Simulation summary

| Crystal | Symmetry | Case | Theory | Remark | Result |
|---|---|---|---|---|---|
| ordered ferroelectric Hf<sub>0.5</sub>Zr<sub>0.5</sub>O<sub>2</sub> | #7 | Fe diffusing interstitially, q=+3, unpaired electrons: 1 | HSE06 | If the spin changes on the way, to 3 unpaired electrons, the barrier in r2SCAN in the smaller cell could be as low as 2.37 eV; If the spin changes on the way, to 5 unpaired electrons, the barrier in r2SCAN could be as low as 2.23 eV; If the spin changes on the way, to 5 unpaired electrons, the barrier in HSE06 could be as low as 2.06 eV | migration energy along [1 0 0] 3.26 eV |
| 4H-SiC | #186 | Cr diffusing interstitially, q=0 | r2SCAN | At the highest saddle the closed shell isn't the lowest electronic state; If the spin changes on the way, to 2 unpaired electrons, the barrier in r2SCAN in the smaller cell could be as low as 3.01 eV; If the spin changes on the way, to 4 unpaired electrons, the barrier in r2SCAN could be as low as 2.60 eV; If the spin changes on the way, to 4 unpaired electrons, the barrier in HSE06 could be as low as 2.50 eV | energy barrier for migration within the (0 0 1) plane 3.33 eV; upper bound to the energy barrier for migration in three dimensions 4.60 eV |